Computed values

PBEsol predicts that SrPd3Ga (P4/nmm) has an electronic DOS in a window of about ±0.4 eV centered on the Fermi energy of 0.368 states/eV per atom.
r²SCAN predicts that a Pb-on-In substitution in Cu5In (No. 189) (1-in-6 replacement) has an electronic DOS in a window of about ±0.4 eV centered on the Fermi energy of 0.290 states/eV per atom.
HSE06 gives a neutral As vacancy defect in InGaNAs (No. 25) (32-site supercell) an electronic DOS in a window of about ±0.4 eV centered on the Fermi energy of 0.066 states/eV per atom.
HSE06 gives VMo (Pm-3m) an electronic DOS in a window of about ±0.4 eV centered on the Fermi energy of 0.658 states/eV per atom.